Calculated properties

crystal; system; functional; remark; result
amorphous oxide with a metal composition of In:Ga:Zn = 1:1:4; "In atom (bonded to 6 O; 3.76 Å from the defect) at an O vacancy holding one H (charge -1; as H on metal; the missing O was bonded to 1 In and 3 Zn; nearest metals Zn at 1.6 Å, Zn at 1.8 Å, In at 2.0 Å, Zn at 2.1 Å and Zn at 3.5 Å)"; HSE06 on r²SCAN geometries; "such values missed their lab check, which had only other elements; a learned potential made the glass; it may ionize in a larger cell; metals trap two of the electrons, and in HSE06 such forms are almost never as stable as charge +1"; ¹¹⁵In nuclear quadrupole coupling constant (C_Q) 192 MHz
gas-phase reaction Ni(Me-amd)2 → NiH(Me-amd) + CH3NC(CH3)NCH2; Me-amd: N,N'-dimethylacetamidinate; rev-vdW-DF2//ωB97M-V; "the same calculation in ωB97M-V missed its lab check on main-group barriers; the saddle lies below the separated products; a bond opens before this saddle, over an unknown barrier; the products need a change of spin"; enthalpy of activation at 298 K for a single step 100.6 kJ/mol
bare C54-TiSi2(001) versus amorphous SiO2 with 4.1 OH per nm²; "initial uptake of MoCl5 after the inhibitor acetylacetone (enol) (100 Pa; a full layer wherever it stays), precursor at 10 Pa"; transition-state theory on optB88-vdW//r²SCAN+rVV10 (no better than guessing on published processes); "r2SCAN+rVV10 missed its lab check on sticking probabilities; first steps on ideal surfaces, not a film's selectivity; one patch of a glass that a learned potential made; the limits are for a further step that takes 1 s or no time; the slab has a lower form; this approach missed its lab check on selectivity; uptake on SiO2 may be too low; uptake on TiSi2(001) may be too high"; "lower limit of log10(uptake rate on TiSi2(001) / uptake rate on SiO2) at 400 °C -3.0; lower limit of log10(uptake rate on TiSi2(001) / uptake rate on SiO2) at 550 °C -5.0; upper bound of the log10 uptake-rate ratio of TiSi2(001) to SiO2 at 400 °C 0.4; upper bound of the log10 uptake-rate ratio of TiSi2(001) to SiO2 at 550 °C 1.0"
neutral Ar atom interacting with a neutral Mn atom in vacuum; lowest unrestricted SCF solution located; scalar-relativistic Hartree-Fock; unlike r2SCAN's; "number of unpaired electrons (nα − nβ) at r = 1.2 Å 5; number of unpaired electrons (nα − nβ) at r = 1.3 Å 5; number of unpaired electrons (nα − nβ) at r = 1.4 Å 5; number of unpaired electrons (nα − nβ) at r = 1.5 Å 5"
N_O defect in a-Ga-Zn-O (Ga/Zn = 5/1); in place of an O atom that had three Ga nearest neighbors at 1.87, 1.93 and 1.95 Å; HISS; "a learned potential made the glass; not checked against measurements, and a related check on crystals missed; one site in one model"; "trap depth Ec − Et (+/-) 1.84 eV; trap level Et − Ev (+/-) 2.46 eV"
4H-carborundum; H(i), net magnetization 1 μB (q = 0), 0 μB (q = -1), metastable geometry for q = -1; r²SCAN + one-dimensional multiphonon theory with HSE06 coupling; "one charge is never the lowest (negative U); from an extrapolated curve; other routes probably dominate; such values missed their lab check badly, and real capture can be far faster"; direct multiphonon-emission cross section for valence-band hole capture at 300 K, q = -1 3.1e-18 cm²
gas-phase formation of ZrCl3I and SiH2ClI from ZrCl4 and SiH2I2 via ligand exchange; -; CCSD(T)//ωB97X-D3(BJ); not checked against measurements; ΔH of reaction at 298 K -2.2 kJ/mol
the reaction OSiO* → SiO* + O* on Si-terminated CoSi2(111); -; harmonic transition-state theory on optB88-vdW//rev-vdW-DF2; the same calculation in rev-vdW-DF2 missed its lab check on barriers; "base-10 logarithm of the forward reaction rate constant in s⁻¹ at 200 °C -0.7; base-10 logarithm of the forward reaction rate constant in s⁻¹ at 300 °C 1.8; base-10 logarithm of the forward reaction rate constant in s⁻¹ at 400 °C 3.6; lg(k_rev/s⁻¹) at 300 °C, site-normalised, unit coverages 11.3"